Simulation summary

low-density amorphous InGaZnO4 (5.53 g/cm³), mean spectrum of 8 random O atoms, defect-free, melt-quenched sample 2, broadened by 1 eV, energy scale aligned to the experimental peak of ZnO | LAK with a full core hole on r2SCAN geometries (remark: such values missed their lab check; a learned potential made the glass) | onset of the O K-edge absorption (where the cross-section reaches 0.25 Mb) 531.96 eV | centroid of the O K-edge absorption (over 528 to 548 eV) 538.58 eV | peak energy of the O K-edge absorption (1st of 2 peaks) 534.1 eV | peak energy of the O K-edge absorption (2nd of 2 peaks) 544.9 eV
a-In-Ga-O (cation ratio In:Ga = 1:1), hydroxyl's O at interstitial H (charge +1) | r2SCAN with a full core hole (remark: such values missed their lab check; a learned potential made the glass; some sites include a lasting rearrangement of the glass) | onset of the O K-edge absorption (where the cross-section reaches 0.25 Mb, with 1 eV broadening, calibrated to ZnO's measured peak, mean over the 3 sites where it's bonded to 3 In) 533.37 eV | onset of the O K-edge absorption (where the cross-section reaches 0.25 Mb, with 1 eV broadening, calibrated to ZnO's measured peak, mean over the 4 sites where it's bonded to 1 In and 1 Ga) 533.09 eV | centroid of the O K-edge absorption (over 528 to 548 eV, with 1 eV broadening, calibrated to ZnO's measured peak, mean over 16 sites) 539.49 eV | centroid of the O K-edge absorption (over 528 to 548 eV, with 1 eV broadening, calibrated to ZnO's measured peak, lowest of 16 sites) 538.89 eV | centroid of the O K-edge absorption (over 528 to 548 eV, with 1 eV broadening, calibrated to ZnO's measured peak, highest of 16 sites) 539.79 eV | scatter (1σ) of the centroid of the O K-edge absorption (over 16 sites) 0.29 eV